Computed values

Ru (P6₃/mmc), Br hopping between interstitial positions, highest TS for 3D diffusion, Br coordination: 5 Ru, off-lattice host Ru by DFT (r2SCAN) -> QTAIM atomic charge q(Br) -0.23 e, Br Bader volume 13.0 Å^3
adsorbate-free Cu (111) facet, Br atom (bonded to Hf, and to Cu of the surface; one of 2 alike) of intact adsorbed HfBr4, adsorbate coverage of 1.14 per nm² by r2SCAN on r2SCAN+rVV10 geometries -> atoms-in-molecules (AIM) charge on Br in the ground state -0.56 e, Bader charge of Br with the core hole (hole charge included) 0.01 e, screening electrons gained by the adsorbate with the core hole (Bader count, which overstates charge transfer) 0.64